Simulation summary

Ag1 Al1 Hg2 Te4 (I-42m), (001) surface plane
functional: band alignment (HSE06, as a correction to r2SCAN+rVV10)
HSE06 driving force for photocatalytic H₂ evolution at pH 7: -0.28 eV
band-edge overpotential for oxygen evolution χ(O₂) at pH 7 (HSE06): 0.03 eV
HSE06 limiting driving force for water splitting at pH 7 on the most stable surface: -0.28 eV

CuZn2GaTe4 (I-42m), (110) surface
functional: band alignment (HSE06, as a correction to r2SCAN+rVV10)
HSE06 driving force for photocatalytic H₂ evolution at pH 7: 0.44 eV
band-edge overpotential for oxygen evolution χ(O₂) at pH 7 (HSE06): 0.10 eV
HSE06 limiting driving force for water splitting at pH 7 on the most stable surface: 0.10 eV

Al1 Sb1 Te1 Zn1 (R3m), (11-20) surface plane, against: water
functional: band alignment (HSE06, as a correction to r2SCAN+rVV10)
HSE06 driving force for photocatalytic H₂ evolution at pH 7: 0.79 eV
band-edge overpotential for oxygen evolution χ(O₂) at pH 7 (HSE06): -0.06 eV
HSE06 limiting driving force for water splitting at pH 7 on the most stable surface: -0.06 eV

Cs1 Mg4 P3 (P4/mmm), (001) surface plane, atoms: as cut, against: water
functional: band alignment (HSE06, as a correction to r2SCAN+rVV10)
HSE06 driving force for photocatalytic H₂ evolution at pH 7: 4.13 eV
band-edge overpotential for oxygen evolution χ(O₂) at pH 7 (HSE06): -3.33 eV
limiting driving force for water splitting at pH 7 (HSE06): -3.33 eV

wolframite InTaO4 (P2/c), (010) surface, against: water
functional: band alignment (HSE06, as a correction to r2SCAN)
HSE06 driving force for photocatalytic H₂ evolution at pH 7: 1.37 eV
band-edge overpotential for oxygen evolution χ(O₂) at pH 7 (HSE06): 2.73 eV
limiting driving force for water splitting at pH 7 (HSE06): 1.37 eV

Cd2 Hg1 Te3 (Cc), (010) surface plane
functional: band alignment (HSE06, as a correction to r2SCAN+rVV10)
HSE06 driving force for photocatalytic H₂ evolution at pH 7: -0.39 eV
band-edge overpotential for oxygen evolution χ(O₂) at pH 7 (HSE06): 0.29 eV
HSE06 limiting driving force for water splitting at pH 7 on the most stable surface: -0.39 eV

Cd1 Cu2 Ge1 S1 Te3 (Cm), (010) surface plane
functional: band alignment (HSE06, as a correction to r2SCAN+rVV10)
remark: a learned potential puts a cut that couldn't be used 0.15 J/m² lower
HSE06 driving force for photocatalytic H₂ evolution at pH 7: -0.42 eV
band-edge overpotential for oxygen evolution χ(O₂) at pH 7 (HSE06): 0.09 eV

CdBe4Te5 (I-4m2), (1110) surface
functional: band alignment (HSE06, as a correction to r2SCAN+rVV10)
HSE06 driving force for photocatalytic H₂ evolution at pH 7: 1.03 eV
band-edge overpotential for oxygen evolution χ(O₂) at pH 7 (HSE06): 0.06 eV
HSE06 limiting driving force for water splitting at pH 7 on the most stable surface: 0.06 eV

Cd1 K1 Nd1 Te3 (Cmcm), (010) surface plane
functional: band alignment (HSE06, as a correction to r2SCAN+rVV10)
HSE06 driving force for photocatalytic H₂ evolution at pH 7: 1.96 eV
band-edge overpotential for oxygen evolution χ(O₂) at pH 7 (HSE06): -1.30 eV
HSE06 limiting driving force for water splitting at pH 7 on the most stable surface: -1.30 eV

chalcopyrite AgGaSe2 (I-42d), (110) surface
functional: band alignment (HSE06, as a correction to r2SCAN+rVV10)
HSE06 driving force for photocatalytic H₂ evolution at pH 7: -0.56 eV
band-edge overpotential for oxygen evolution χ(O₂) at pH 7 (HSE06): 0.76 eV
HSE06 limiting driving force for water splitting at pH 7 on the most stable surface: -0.56 eV

cadmium diarsenide (I4122), (411) surface plane, against: water
functional: band alignment (HSE06, as a correction to r2SCAN+rVV10)
remark: from the mean of two unlike faces
HSE06 driving force for photocatalytic H₂ evolution at pH 7: -0.30 eV
band-edge overpotential for oxygen evolution χ(O₂) at pH 7 (HSE06): 0.01 eV
limiting driving force for water splitting at pH 7 (HSE06): -0.30 eV

Bi3AsTe6 (R3m), (0001) surface
functional: band alignment (HSE06, as a correction to r2SCAN+rVV10)
remark: from the mean of two unlike faces
HSE06 driving force for photocatalytic H₂ evolution at pH 7: -0.31 eV
band-edge overpotential for oxygen evolution χ(O₂) at pH 7 (HSE06): -0.46 eV
HSE06 limiting driving force for water splitting at pH 7 on the most stable surface: -0.46 eV

beta-lithium beryllium silicate, (010) surface plane
functional: band alignment (HSE06, as a correction to r2SCAN+rVV10)
HSE06 driving force for photocatalytic H₂ evolution at pH 7: 4.21 eV
band-edge overpotential for oxygen evolution χ(O₂) at pH 7 (HSE06): 2.64 eV
HSE06 limiting driving force for water splitting at pH 7 on the most stable surface: 2.64 eV

Cu2 Hg1 S3 Se1 Si1 (Pmn21), (010) surface plane, against: water
functional: band alignment (HSE06, as a correction to r2SCAN+rVV10)
HSE06 driving force for photocatalytic H₂ evolution at pH 7: -0.19 eV
band-edge overpotential for oxygen evolution χ(O₂) at pH 7 (HSE06): 0.47 eV
HSE06 limiting driving force for water splitting at pH 7 on the most stable surface: -0.19 eV

Bi2 O4 Sr1 (C2/m), (100) surface plane
functional: band alignment (HSE06, as a correction to r2SCAN+rVV10)
HSE06 driving force for photocatalytic H₂ evolution at pH 7: 2.53 eV
band-edge overpotential for oxygen evolution χ(O₂) at pH 7 (HSE06): -0.04 eV
HSE06 limiting driving force for water splitting at pH 7 on the most stable surface: -0.04 eV

stannite-type CuZn2GaSe4, (110) surface plane
functional: band alignment (HSE06, as a correction to r2SCAN+rVV10)
HSE06 driving force for photocatalytic H₂ evolution at pH 7: 0.01 eV
band-edge overpotential for oxygen evolution χ(O₂) at pH 7 (HSE06): 0.61 eV
HSE06 limiting driving force for water splitting at pH 7 on the most stable surface: 0.01 eV

CsDyHgTe3 (Cmcm), (100) surface, against: water
functional: band alignment (HSE06, as a correction to r2SCAN+rVV10)
remark: a learned potential puts a cut that couldn't be used 0.06 J/m² lower
HSE06 driving force for photocatalytic H₂ evolution at pH 7: 1.18 eV
band-edge overpotential for oxygen evolution χ(O₂) at pH 7 (HSE06): -0.72 eV
limiting driving force for water splitting at pH 7 (HSE06): -0.72 eV

O2 Sn1 Sr1 (Pmmn), (100) surface plane, against: water
functional: band alignment (HSE06, as a correction to r2SCAN+rVV10)
HSE06 driving force for photocatalytic H₂ evolution at pH 7: 1.03 eV
band-edge overpotential for oxygen evolution χ(O₂) at pH 7 (HSE06): -0.49 eV
limiting driving force for water splitting at pH 7 (HSE06): -0.49 eV

Ca1 O9 Sr2 Ti3 (P4/mmm), (110) surface plane, atoms: as cut, against: water
functional: band alignment (HSE06, as a correction to r2SCAN+rVV10)
HSE06 driving force for photocatalytic H₂ evolution at pH 7: -1.52 eV
band-edge overpotential for oxygen evolution χ(O₂) at pH 7 (HSE06): 3.66 eV
limiting driving force for water splitting at pH 7 (HSE06): -1.52 eV

Hg3BeTe4 (P-43m), (100) surface
functional: band alignment (HSE06, as a correction to r2SCAN+rVV10)
HSE06 driving force for photocatalytic H₂ evolution at pH 7: 0.05 eV
band-edge overpotential for oxygen evolution χ(O₂) at pH 7 (HSE06): -0.18 eV
HSE06 limiting driving force for water splitting at pH 7 on the most stable surface: -0.18 eV

zincblende magnesium telluride, (110) surface plane, atoms: as cut, against: water
functional: band alignment (HSE06, as a correction to r2SCAN+rVV10)
HSE06 driving force for photocatalytic H₂ evolution at pH 7: 2.04 eV
band-edge overpotential for oxygen evolution χ(O₂) at pH 7 (HSE06): 0.23 eV
limiting driving force for water splitting at pH 7 (HSE06): 0.23 eV

BiScO4 (Cmmm), (010) surface, against: water
functional: band alignment (HSE06, as a correction to r2SCAN+rVV10)
HSE06 driving force for photocatalytic H₂ evolution at pH 7: -2.79 eV
band-edge overpotential for oxygen evolution χ(O₂) at pH 7 (HSE06): 3.35 eV
limiting driving force for water splitting at pH 7 (HSE06): -2.79 eV

CuPt-ordered GaAlAs2 (R3m), (01-18) surface
functional: band alignment (HSE06, as a correction to r2SCAN+rVV10)
HSE06 driving force for photocatalytic H₂ evolution at pH 7: 0.27 eV
band-edge overpotential for oxygen evolution χ(O₂) at pH 7 (HSE06): 0.28 eV
HSE06 limiting driving force for water splitting at pH 7 on the most stable surface: 0.27 eV

pyrite ruthenium disulphide (Pa-3), (100) surface plane
functional: band alignment (HSE06, as a correction to r2SCAN+rVV10)
HSE06 driving force for photocatalytic H₂ evolution at pH 7: -0.06 eV
band-edge overpotential for oxygen evolution χ(O₂) at pH 7 (HSE06): 0.71 eV
HSE06 limiting driving force for water splitting at pH 7 on the most stable surface: -0.06 eV